Simulation summary

crystal	space group	case	theory	DOS near E<sub>F</sub> (about ±0.2 eV) [states/eV per atom]
LuRh2	Fd-3m	on the lattice of LuNi2	DFT-PBEsol	0.443